LAK on r2SCAN geometries predicts that an H on metal at an O vacancy holding two H (charge 0) in amorphous 5:1:3 indium-gallium-zinc oxide (remark: such values missed their lab check, which had only other elements; a learned potential made the glass; some sites include a lasting rearrangement of the glass) has a ²H quadrupole coupling e²qQ/h (C_Q), average magnitude over 8 sites of 0.053 MHz, a minimum magnitude of the ²H quadrupolar coupling constant C_Q over 8 sites of 0.035 MHz, a largest absolute ²H quadrupole coupling constant C_Q among 8 sites of 0.062 MHz and a 1σ variation over 8 sites in the unsigned ²H NMR quadrupolar coupling C_Q of 0.009 MHz. RPBE//rev-vdW-DF2 gives the reaction Mo((CH3)3CN)(N(CH3)2)2* → Mo((CH3)3CN)(N(CH3)2)* + N(CH3)2* on Mo(111) an intrinsic activation energy of the surface step, from the adsorbed reactant of 0.52 eV.